Simulation summary

* FeN in F4̄3m, No. 216: the RPA on a second structure type (on r2SCAN's orbitals) ΔE_RPA (rock salt − this phase) 125 meV per atom, absolute RPA energy difference from the rock-salt structure 125 meV per atom
* AsTeO4Br in Pnma: r2SCAN+rVV10 density 4.75 g/cc, energy relative to competing phases 27 meV per atom, cohesive energy per atom 3.68 eV per atom
* Cs₅K₁₉Te₁₂ in P6̄2m, No. 189: HSEsol E_form -1.12 eV per atom
* Ni5ZrO4(BO3)2 in Pmc21: HSE06 (remark: the magnetic order is undecided) maximum on-site magnetic moment 1.69 Bohr magnetons, saturation magnetisation μ_0M_s 0.13 T, lowest energy among non-FM spin configurations, referenced to FM -16 meV per magnetic atom
* Sc₇HfO₄N₄ in P4/mmm, No. 123: r²SCAN mean atomic volume 11.2 Å³/atom
* Zr₃MnCuAs₄ in P6₃mc, No. 186: r²SCAN modulus of rigidity 54 GPa, Young's modulus 140 GPa
* Na₃BI₆ in C2/m, No. 12: diffusion Monte Carlo on cohesion (with LDA's fixed nodes, against r2SCAN) DMC correction to the cohesive energy 0.02 eV per atom
* Cu2O3 in R-3c: r2SCAN+U+rVV10 total magnetic moment per atom 0.00 Bohr magnetons per atom
* YPtCrO₅ in P1̄, No. 2: r2SCAN+U E_form -2.25 eV per atom
* half-Heusler NbRuSb in F4̄3m, No. 216: HSE06 calculated minimum vertical gap between the valence and conduction bands 2.33 eV
* Al₂Te₃ in P2₁/m, No. 11: r2SCAN+rVV10 E_form -0.51 eV per atom; vs measured: Al2Te3 (phase not stated): formation enthalpy -78 kcal/mol (298 K, combustion microbomb calorimetry)
* Ag₃VO₄ in I4̄3d, No. 220, no spin: r²SCAN E_form -1.10 eV per atom
* Mg3Ta2N4 in Cm: r²SCAN total magnetic moment per atom 0.00 Bohr magnetons per atom
* AlVBO₄ in P4₁22, No. 91: r2SCAN+U mean atomic volume 8.1 Å³/atom
* Mg₃MnFe₄Mo₄O₁₆ in C2/m, No. 12: r2SCAN+U mean atomic volume 11.3 Å³/atom
* CsPaSe₃ in P6₃/mmc, No. 194: HSEsol mean atomic volume 35.7 Å³/atom
* Hf₂VAu in R3̄m, No. 166: r²SCAN mean atomic volume 19.0 Å³/atom
* K₂CoO₃ in Cmcm, No. 63: HSE06 calculated minimum vertical gap between the valence and conduction bands 2.37 eV
* Zr₂O in Amm2, No. 38, no spin: r²SCAN E_form -1.96 eV per atom
* Pt₃C in P1̄, No. 2: r²SCAN mean atomic volume 13.7 Å³/atom
* TaFeSi in Pnma: r²SCAN modulus of rigidity 113.8 GPa, Young's modulus 286 GPa
* ordered Ga₀.₈Al₀.₂As in I4̄, No. 82, light: sun, lifetime: 1, gap: HSE06, bands: semilocal: a photovoltaic cell's simulation (drift-diffusion, with HSE06's gap and AMSET on r2SCAN's bands) η_cell under solar irradiation 19.5 %, open-circuit voltage under solar illumination 0.94 V, short-circuit responsivity under the solar spectrum 254 mA/W, solar cell fill factor in sunlight 81 %
* Li₂MgFeO₄ in C222₁, No. 20, element: Li: r2SCAN+U (remark: may include the filling of a band) lithium binding energy (weakest-bound atom) 4.50 eV, voltage to remove the most loosely bound lithium atom 4.50 V
* La₂TiWS₆ in P1̄, No. 2: r2SCAN+rVV10 maximum on-site magnetic moment 0.31 Bohr magnetons, saturation magnetisation μ_0M_s 0.00 T, absolute DOS spin polarization at E_F 0.00 %, lowest energy among non-FM spin configurations, referenced to FM -8 meV per magnetic atom
* Mg3Ag2 in I4/mmm, no spin: r²SCAN mean atomic volume 18.9 Å³/atom
* Hf₃NbH₈(111) in Pm3̄m, No. 221: r²SCAN specific surface energy 1.31 J/m2
* SrCu₂F₆ in P2₁/c, No. 14: r²SCAN E_form -2.63 eV per atom
* TaIr in Pmma, No. 51: r²SCAN mean atomic volume 15.9 Å³/atom
* C₅H₄(201̄) in P2₁/m, No. 11: r2SCAN+rVV10 specific surface energy 0.17 J/m2
* MnV₄O₅ in C2/m, No. 12: r2SCAN+U total magnetic moment per atom 0.00 Bohr magnetons per atom
* NiTi₂NbN₅ in Cm, No. 8: r²SCAN mean atomic volume 10.6 Å³/atom
* orthorhombic BeSiN2 in Pna21, (210) surface: r²SCAN (remark: may be polar) specific surface energy 2.79 J/m2